First-principles data

With PBE+D3, we obtain for AlGa4InN6 (No. 8) (remark: doubtful: it includes the strain energy of another functional's geometry) a formation energy referenced to the Cmc21 phases of InGa2N3 and AlGa2N3 of 14.84 meV/atom.